tetragonal InNi<sub>2</sub>Sn (No. 123) was studied in HSE06, where its frequency of the lowest Γ-point optical mode (negative values denote imaginary frequencies) equals 56.72 cm^-1.
Within optB88-vdW, hexagonal AuSbSr (No. 194) is found to have a frequency of the lowest Γ-point optical mode (negative values denote imaginary frequencies) of 17.81 cm^-1.
trigonal Hf<sub>2</sub>N<sub>2</sub>S (No. 164) was studied in LDA, where its theoretical direct band gap equals 1.841 eV.
Within GAM, LiIrS2 (P-3m1) is found to have a theoretical direct band gap of 1.470 eV.